We ran PBEsol on ordered Mg₀.₂Cd₀.₄Hg₀.₄Te in R3m and found that its cell volume per atom is 34 Å³ per atom.
When Al₅LiIr₆ in Cmmm (+1.5% axial strain in the [001] direction) is calculated with r2SCAN, the cell volume per atom is 13 Å³ per atom.
We ran HSE06 on ScYO₄ in Cm and found that its cell volume per atom is 12 Å³ per atom.
When VNbCl₆ in Fm3̄m is calculated with MS0, the cell volume per atom is 29 Å³ per atom.